{"compound": "an O vacancy near the interface of amorphous Al2O3 on amorphous InGa3Zn2O8", "system": "1.9 Å into the amorphous Al2O3 from interface 2, at a site bonded to 2 Al", "method": "DFT-r2SCAN", "remark": "one site in one model; one charge is only metastable; not converged with the cell's size; the same calculation in HSE06 missed its lab check", "transition level above valence band of amorphous InGa3Zn2O8 (+1/0) [eV]": 2.38}